Computed values

Within r2SCAN meta-GGA, Zr2W3N5 [P-6m2, No. 187] is found to have an electronic DOS in a window of about ±0.2 eV centered on the Fermi energy of 0.253 states/eV per atom. MgYLu2O [P4/mmm] (on the lattice of MgYSc2O) was studied in HSEsol, where its electronic DOS in a window of about ±0.2 eV centered on the Fermi energy equals 0.386 states/eV per atom. Within r2SCAN meta-GGA, TiHgSe2 [R3m, No. 160] is found to have an electronic DOS in a window of about ±0.2 eV centered on the Fermi energy of 0.205 states/eV per atom and a ⟨vF⟩ of 2.844 10⁵ m/s. Within HSE06 hybrid DFT, TiCoSi [P6_3mc, No. 186] is found to have an electronic DOS in a window of about ±0.2 eV centered on the Fermi energy of 0.508 states/eV per atom, a shear modulus (VRH average) of 94.76 GPa, a Young's modulus E in the Hill approximation of 244.3 GPa, an elastic stiffness coefficient c11 of 360.7 GPa, an elastic stiffness coefficient c12 of 154.6 GPa and an elastic stiffness coefficient c13 of 119.0 GPa.